Simulation summary

Calculations on In2N (P3m1) with r²SCAN yield a mass per unit volume of 6.98 g/cc, a cohesive energy per atom of 3.25 eV per atom and a Fermi-level density of states of 0.13 per eV per atom.

When GeSTe (β) is measured, the density is 4.7 g/cm³ (after shock compression). Calculations on GeSTe (P21/c) with r²SCAN+rVV10 yield a mass per unit volume of 4.36 g/cc, a decomposition energy ΔEd (compound minus competing phases) of 12 meV per atom and a cohesive energy per atom of 3.42 eV per atom.

With r²SCAN, we obtain for Gd2O5Zn2 (C2221) a mass per unit volume of 6.74 g/cc, a decomposition energy ΔEd (compound minus competing phases) of 156 meV per atom and a cohesive energy per atom of 5.44 eV per atom.

With r²SCAN, we obtain for LaPtSb (F-43m) a mass per unit volume of 9.46 g/cc, a decomposition energy ΔEd (compound minus competing phases) of 43 meV per atom and a cohesive energy per atom of 5.35 eV per atom.